Computed values

Crystal  Symmetry  Case  Functional  Calculated gap between filled and empty levels [eV]
Cd3S2Se  C2  Te substituting for Se, 1 in 4  PBE+D3  0.119